Crystal	Symmetry	Theory	r²SCAN energy gap without spin-orbit interaction [eV]
NiSi3P4	I-42m	r2SCAN	0.44
LiPbBiCl6	P-31c, #163	r2SCAN	3.47